Simulation summary

We ran r2SCAN on ScCu8Au3 [P3m1] and found that its formation energy is -0.15 eV/atom.
We ran r2SCAN on PdAu6Ga [I4/mmm] and found that its formation energy is -0.11 eV/atom.